First-principles data

When amorphous (Al2O3)0.258(BaO)0.377(HfO2)0.365 is calculated with r2SCAN+rVV10 (remark: a learned potential made the glass), the ρ is 5.605 g/cm3, the modulus of elasticity in tension is 79.7 GPa, the ⟨CN_cation⟩ is 5.60, the average nearest-neighbor bond length is 2.285 Å and the per-atom formation energy is -3.40 eV per atom. When amorphous Al34Hf34Ta32 oxide is calculated with r2SCAN with HSE06's shift (remark: a learned potential made the glass), the calculated Tauc gap is 4.92 eV and the real part of the refractive index at 633 nm is 1.965. We ran r2SCAN+rVV10 on non-crystalline Sn₀.₄₆Si₀.₂₁In₀.₁₈Zn₀.₁₅O₁.₇₆ (remark: a learned potential made the glass) and found that its ρ is 5.588 g/cm3, its modulus of elasticity in tension is 100 GPa, its ⟨CN_cation⟩ is 5.13, its average nearest-neighbor bond length is 1.996 Å and its per-atom formation energy is -1.99 eV per atom. When amorphous Fe59Co30B11 (at.%) is calculated with r²SCAN (remark: a learned potential made the glass), the ρ is 7.812 g/cm3, the mean coordination number ⟨r⟩ is 12.5, the average nearest-neighbor bond length is 2.507 Å and the per-atom formation energy is 0.0477 eV per atom.